Computed values

Compound & Symmetry & Case & Functional & Remark & Result & experimental value \\
\hline
SnGe4S2Se3 & R3m & neutral Se-on-Sn antisite, 40-atom cell, from the pure elements & HSE06 & doubtful: it includes the strain energy of another functional's geometry & formation energy 1.77 eV & - \\
Ir3PtAl4 & P4/mmm & - & PBEsol & - & elastic constant C33 269.1 GPa; elastic constant C44 114.4 GPa; Poisson's ratio (Hill average) 0.310; longitudinal speed of sound in a polycrystal 5.228 km/s; transverse speed of sound in a polycrystal 2.741 km/s; elastic Debye temperature 381.9 K & - \\
ScAuSn & P6_3mc, No. 186 & (10-10) surface, 11.8 Å thick layer & r2SCAN & - & surface energy 1.41 J/m² & - \\
ZrPd7As2 & I4/mmm & - & PBEsol & - & formation energy -0.56 eV per atom & - \\
AgZn4 & C2/m, No. 12 & (1 0 0) surface, 11.8 Å thick layer & r2SCAN+D4 & - & surface energy 0.93 J/m² & - \\
MgWO4 & C2/c & sheet, 2 layers & PET-OMat-S+D3(BJ) (machine-learned potential) & - & cleavage energy 0.41 J/m² & - \\
Ga5As3Se3 & Pmm2 & - & HSE06 & - & theoretical band gap 1.38 eV & Ga2.5As1.5Se1.5 (alloy, sphalerite, F-43m): band gap 1.6 eV (conductivity and Hall vs temperature) \\
Zr4GaC2P & P-6m2 & Hf substituting for Zr (site 2 of 2), 25% Hf & optB88-vdW & - & density of states within about 0.4 eV of the Fermi level 0.400 states/eV per atom & - \\
PdNiP & P4/nmm & (100) surface, 14.3 Å film & PBEsol+DMFT & - & theoretical band gap 0.00 eV & - \\
CrSbS3 & Pnma & (001) surface, 12.5 Å film & r2SCAN+rVV10 & - & net magnetic moment 0.60 μB per atom & - \\
MgCu5 & R32 & neutral H interstitial, 24-atom cell, Mg-rich & HSE06 & doubtful: it includes the strain energy of another functional's geometry & formation energy 0.29 eV & - \\
Y2Ni3TiGe4 & C222, No. 21 & - & r2SCAN+rVV10+SOC & - & density of states within about 0.4 eV of the Fermi level 0.452 states/eV per atom & - \\
Zr5In & Cmmm, No. 65 & - & r2SCAN+D3(BJ) & - & density of states within about 0.2 eV of the Fermi level 1.084 states/eV per atom & - \\
BaZnAl3 & I-4m2 & (100) surface, 11.2 Å film & HSE06 & - & work function 3.47 eV & - \\
Zr2Ta2MoC5 & Imm2, No. 44 & - & PBEsol & - & elastic Debye temperature 650.9 K & - \\
Pd2Au5Zn & Pbam & Pt substituting for Au (site 3 of 3), 1 in 20 & MS-PBEl & - & density of states within about 0.4 eV of the Fermi level 0.329 states/eV per atom & - \\